Simulation summary

Task: estimate the HSE06 ΔSCF on r2SCAN geometries result for an In atom (neighbours O at 2.06, 2.09, 2.28, 2.37 and 2.39 Å; H at 1.91 Å; nearest metal Zn at 3.15 Å; 1.91 Å from the defect) at an O vacancy holding one H (charge +1; as H on metal; the missing O was bonded to 2 In and 1 Zn; nearest metals In at 2.1 Å, In at 2.1 Å, Zn at 2.7 Å, Zn at 3.6 Å and Zn at 3.6 Å) in low-density amorphous InGaZnO4 (5.53 g/cm³) (remark: not checked against measurements; a learned potential made the glass; without the cell's charged background, about 0.2 eV higher per unit of positive charge).
Answer: In 3d binding energy relative to the average for indium in the defect-free film 0.19 eV